1. triclinic Mg₂₂SnTe₂₄ (space group #1): r2SCAN+rVV10 E_form -0.95 eV/atom
2. triclinic Na₁₅W₄O₂₀ (space group #2): r2SCAN+U E_form -2.11 eV/atom
3. Zr16Nb3N19 (space group R-3): DFT-r2SCAN E_form -1.81 eV/atom
4. monoclinic CrTi₄N₅ (space group #12): DFT-r2SCAN E_form -1.70 eV/atom
5. hexagonal Be₃B₂N₄ (space group #186): DFT-r2SCAN E_form -1.10 eV/atom
6. monoclinic Ag₂CdSiSeS₃ (space group #8): DFT-r2SCAN E_form -0.53 eV/atom
7. Ga6Sb5Se6 (space group P2): r2SCAN+D4 E_form -0.44 eV/atom
8. KCa2Ta3O10 (space group P21/m), no spin: DFT-r2SCAN E_form -3.18 eV/atom
9. tetragonal Nb₃Cu₂Pb₂ (space group #123): DFT-r2SCAN E_form 0.10 eV/atom
10. cubic RbKSi₂ (space group #195): DFT-r2SCAN E_form -0.13 eV/atom
11. quartz-type GaPO₄: HSEsol E_form -2.32 eV/atom [lab value: formation enthalpy -1413 kJ/mol (trigonal)]
12. monoclinic BiZn₆InSn₄O₆ (space group #6): r2SCAN+rVV10 E_form -0.98 eV/atom
13. tetragonal BaSr₂SiO₅ (space group #140): DFT-r2SCAN E_form -3.22 eV/atom
14. triclinic Mn₃(SeO₃)₄ (space group #2): r2SCAN+U+rVV10 E_form -1.29 eV/atom
15. tetragonal TlLa₂O₂ (space group #139): DFT-r2SCAN E_form -2.66 eV/atom
16. orthorhombic BaNb₂O₄ (space group #35): r2SCANh E_form -2.86 eV/atom